Computed values

Task: estimate the r2SCAN result for dolomite CaMg(CO₃)₂.
Answer: E_f -2.33 eV atom⁻¹
Measurements on CaMg(CO3)2 (R-3) find a formation enthalpy of -2326.3 kJ/mol (298.15 K).

Q: What does HSE06 give for TlSbO₂ (C2/c)?
A: The computed direct band gap is 3.13 eV and the computed energy gap including spin-orbit interaction is 2.10 eV.